Calculated properties

We ran r2SCAN+rVV10 on the band of the O-H stretch of OH bonded to Zn (one mode per cell) at the reacting site before the step Zn-O-H* + Hf(NMe2)4 → Zn-O-Hf(NMe2)3* + HNMe2 (earlier: ZnMe2 binds at O-H and loses Me as CH4, then H2O replaces the grafted group's Me with OH, releasing CH4) on low-cristobalite SiO2(101) (single-silanol coverage: 4.9 nm⁻²) (1.6 nm² cell) (remark: such values missed their lab check in r2SCAN+rVV10) and found that its harmonic vibrational wavenumber ν̃ is 3827 cm⁻¹, its fundamental frequency in the Morse oscillator model is 3640 cm⁻¹ and its harmonic frequency ω of the deuterated analog (D for H) is 2786 cm⁻¹.